First-principles data

crystal  symmetry  functional  result
AuGaTiZn  No. 47  HSE06  volume 16 Å³/atom
Al₃Ca₂  No. 43  r2SCAN  density of states N(E) averaged over approximately E_F ± 0.2 eV 0.458 states/eV per atom